DFT results

[DFT (r2SCAN)] SrMgNI (space group No. 187): lowest ω_opt(Γ) (< 0 if imaginary) = 41.70 cm-1
[optB88-vdW] CrTiSi3C5 (space group P3m1): E_form = -0.04 eV/atom
[PET-OMat-S (machine-learned potential)] HfZn3 (space group No. 221): lowest ω_opt(Γ) (< 0 if imaginary) = 94.66 cm-1
[DFT (PBEsol)] Sn3Ge8Si (space group No. 156), [11-20]–[0001] shear strain: +2.25%: lowest ω_opt(Γ) (< 0 if imaginary) = 31.49 cm-1
[vdW-DF] FeNiZn2 (space group No. 123): calculated bandgap energy = 0.00 eV
[PBEsol+DMFT] HfNbO4 (space group No. 119): largest long-lived d-shell local moment in the paramagnetic state = 0.618 Bohr magnetons, maximum instantaneous local moment of a d shell = 1.486 Bohr magnetons, effective mass enhancement = 1.819
[r2SCAN+SOC] ScW2Si2 (space group No. 127): E_form = -0.25 eV/atom
[DFT (r2SCAN)] Ta2NbMo3 (space group No. 123): ρλ along the c-axis = 7.926 10⁻¹⁶ Ω m²